- D019 Ti3In: vdW-DF-cx density of states within about 0.4 eV of the Fermi energy 1.251 states/eV per atom
- HfPo in P63/mmc, neutral Hf vacancy, 36-atom cell: optB88-vdW density of states within about 0.4 eV of the Fermi energy 0.545 states/eV per atom
- Pt3Pd5 in R-3m, neutral Pt-on-Pd antisite (site 1 of 3), 32-atom cell: HLE17 density of states within about 0.4 eV of the Fermi energy 1.607 states/eV per atom
- La2Pt3AgGe4 in P-4m2, neutral Pt vacancy (4-fold site), 30-atom cell: DFT-PBEsol density of states within about 0.4 eV of the Fermi energy 0.443 states/eV per atom
- NbAu2 in P6/mmm, Cd substituting for Au, 1 in 18: DFT (LDA) density of states within about 0.4 eV of the Fermi energy 0.473 states/eV per atom
- CaLa2CBi in P4/mmm, neutral Bi vacancy, 30-atom cell: r2SCAN+SOC density of states within about 0.4 eV of the Fermi energy 0.599 states/eV per atom
- Ag3Cu2 in P4/mmm: r2SCAN+rVV10 density of states within about 0.4 eV of the Fermi energy 0.272 states/eV per atom
- Sr2Cu4ZnSi3 in C222, Ga substitutional on Si (4-fold site), 1 in 9: BLYP density of states within about 0.4 eV of the Fermi energy 0.408 states/eV per atom
- NaCl-type HfC, Ni substitutional on Hf, 1 in 16: DFT-PBEsol density of states within about 0.4 eV of the Fermi energy 0.203 states/eV per atom
- Co8Ni in I4/mmm: DFT (r2SCAN) density of states within about 0.4 eV of the Fermi energy 0.824 states/eV per atom, spin polarization P close to the Fermi level -67.23 %, maximum local spin moment 1.953 μ_B
- In5GaN4Sb2 in Cm, As substitutional on N (site 3 of 4), 8.33% As: DFT (r2SCAN) density of states within about 0.4 eV of the Fermi energy 0.126 states/eV per atom
- NbPd14Au in P4/mmm, neutral Pd vacancy (site 2 of 5), 32-atom cell: HSE03 density of states within about 0.4 eV of the Fermi energy 0.795 states/eV per atom
- WMo2VS8 in P3m1, As substitutional on S (site 4 of 8), 1 in 24: r2SCAN+D3(BJ)-ATM density of states within about 0.4 eV of the Fermi energy 0.161 states/eV per atom, spin polarization P close to the Fermi level 24.18 %, net spin magnetisation per cell 2.601 μ_B, maximum local spin moment 0.841 μ_B
- Ta2WAl in P4/mmm, neutral Al vacancy, 32-atom cell: DFT (r2SCAN) density of states within about 0.4 eV of the Fermi energy 0.577 states/eV per atom
- Hf2Nb2VC5 in R3m, W substitutional on vanadium, 1 in 4: DFT (r2SCAN) density of states within about 0.4 eV of the Fermi energy 0.292 states/eV per atom
- PtCu3 in Pm-3m: HISS density of states within about 0.4 eV of the Fermi energy 0.243 states/eV per atom